With r2SCAN, we obtain for AlNi2Cu3 in P6/mmm a density of states within about 0.2 eV of the Fermi energy of 0.464 states/eV per atom.

With r2SCAN, we obtain for BePbSn2Te4 in P2/m a density of states within about 0.2 eV of the Fermi energy of 0.085 states/eV per atom.